Computed values

Within DFT-r2SCAN, monoclinic BaAgPO₄ (#14) is found to have a magnetization M of 0.00 μB/atom.
Within r²SCAN+rVV10, orthorhombic Ta₄Nb₃Te₁₄ (#40) is found to have a magnetization M of 0.00 μB/atom.